Simulation summary

Formula & Symmetry & Case & Theory & Remark & Result & measured \\
\hline
Pt$_{2}$Sm$_{2}$O$_{7}$ & Fd$\bar{3}$m & calcium-for-samarium substitution & the study of a defect (r2SCAN, against HSE06's band edges, with one trapped carrier's self-interaction removed) & - & defect formation enthalpy at mid-gap E$_{F}$ under the growth conditions most favourable to the defect -0.12 eV & - \\
Ga$_{2}$In$_{6}$Ag$_{2}$As$_{7}$Te$_{3}$ & C2 & (010) surface & DFT-r2SCAN & - & surface energy per unit area 0.34 J/m² & - \\
W$_{2}$In$_{3}$Se$_{7}$ & P$\bar{6}$ & - & DFT-HSE06 & - & calculated energy band gap 1.66 eV & - \\
TiGeSi & Cmcm & - & DFT-r2SCAN & - & calculated density 5.43 g/cm³; energy relative to the most stable decomposition products 56 meV per atom; energy of cohesion 4.89 eV atom⁻¹; Fermi-level density of states 0.23 per eV per atom & - \\
WBeN$_{2}$ & P6$_{3}$mc & - & DFT-HSE06 & - & cell volume per atom 8.8 Å3/atom & - \\
Ti$_{3}$SiO & Cmcm & (130) surface & RPBE & - & adsorption energy of atomic hydrogen at the GGA-RPBE level -1.10 eV & - \\
InHoTl$_{2}$S$_{4}$ & R$\bar{3}$m & - & DFT-HSE06 & 4f levels left out & calculated min. direct gap 2.24 eV; calculated band-gap energy (incl. SOC) 1.54 eV & - \\
ZnCd$_{2}$MgS$_{4}$ & Pc & - & DFT-r2SCAN & - & magnetic moment 0.00 μ_B/atom & - \\
ZrCs$_{2}$O$_{3}$ & Cmcm & - & r2SCAN+rVV10 & - & calculated density 4.43 g/cm³; energy relative to the most stable decomposition products 106 meV per atom; energy of cohesion 5.31 eV atom⁻¹ & density 5.2 g/cm³ (orthorhombic, theoretical (X-ray) density) \\
GaCuGe$_{2}$P$_{4}$ & Pc & - & r2SCAN+rVV10 & - & magnetic moment 0.00 μ_B/atom & - \\
Sn$_{2}$Sb & R$\bar{3}$m & - & rev-vdW-DF2 & - & cell volume per atom 29.6 Å3/atom & - \\
VHgO$_{3}$ & Pnma & - & r2SCAN+U & - & energy relative to the most stable decomposition products 198 meV per atom & - \\
WBe$_{3}$N$_{4}$ & P6$_{3}$mc & gap: G0W0 & the Bethe-Salpeter equation (on r2SCAN's bands, from G0W0's gap) & - & calculated lowest dipole-allowed excitonic transition energy (using the G_0W_0 gap) 4.45 eV & - \\
MnZr$_{2}$Ge$_{2}$ & P4/mbm & - & DFT-r2SCAN & the magnetic order is undecided & magnetic moment 0.56 μ_B/atom & - \\
ZnPSe$_{2}$S & P$\bar{1}$ & - & DFT-HSE06 & - & cell volume per atom 26.7 Å3/atom & - \\
HfLa$_{2}$ & I4/mmm & - & r2SCAN+rVV10 & - & bulk elastic modulus 37 GPa & - \\
V$_{2}$Pt$_{2}$K$_{2}$OS$_{7}$ & Pmn2$_{1}$ & - & r2SCAN+rVV10 & - & formation enthalpy -1.09 eV atom⁻¹ & - \\
Ga$_{6}$AuAg$_{2}$Li$_{3}$O$_{12}$ & P$\bar{3}$1m & - & DFT-r2SCAN & - & calculated energy band gap 1.89 eV & - \\
GdHfTaO6 & P21/c & - & DFT-r2SCAN & - & maximum local magnetic moment 6.85 Bohr magnetons; saturation magnetization 0.00 T; magnetic energy difference ΔE = E$_{other}$ − E$_{FM}$ (lowest-energy other order) -1 meV per magnetic atom & - \\
OsHf$_{16}$Zn$_{15}$O$_{48}$ & P1 & (111) surface & DFT-r2SCAN & perhaps lowered by a distortion & surface energy per unit area 1.71 J/m² & - \\
In$_{3}$SrK$_{2}$B$_{4}$SbN$_{4}$ & P3m1 & - & DFT-r2SCAN & - & formation enthalpy -0.93 eV atom⁻¹ & - \\
IrSr$_{2}$LiO$_{6}$ & P1 & - & DFT-r2SCAN & - & cell volume per atom 14.2 Å3/atom & - \\
MnNi2 & C2/m & - & DFT-r2SCAN & - & formation enthalpy -0.20 eV atom⁻¹ & - \\
Ca$_{4}$Ba$_{3}$H$_{12}$BrCl & P$\bar{6}$ & (21$\bar{3}$0) surface & DFT-r2SCAN & - & surface energy per unit area 0.46 J/m² & - \\
BeGe$_{20}$Si$_{10}$N$_{40}$ & Pm & - & DFT-r2SCAN & - & formation enthalpy -0.53 eV atom⁻¹ & - \\
GeTa2O6 & C2/c & - & DFT-HSE06 & - & calculated min. direct gap 3.53 eV & - \\
SnK$_{2}$CsBS$_{5}$ & P$\bar{1}$ & - & r2SCAN+rVV10 & - & formation enthalpy -1.07 eV atom⁻¹ & - \\
CdGa2SnN4 & I-4 & - & DFT-r2SCAN & - & bulk elastic modulus 164 GPa & - \\
Nb$_{3}$BiO$_{10}$ & P$\bar{1}$ & - & DFT-r2SCAN & - & bulk elastic modulus 114 GPa & - \\
Zr30In5Bi18O & P-31m & - & DFT-r2SCAN & - & shear elastic modulus 51 GPa; Young modulus 132 GPa & - \\
InHg$_{2}$Au$_{2}$Pd$_{9}$Sb$_{2}$ & Cmmm & (010) surface & DFT-r2SCAN & - & electron work function 4.64 eV & - \\
Al$_{6}$Zn$_{3}$SiP$_{4}$Se$_{8}$ & P2 & (010) surface & DFT-r2SCAN & may be polar & surface energy per unit area 0.84 J/m² & - \\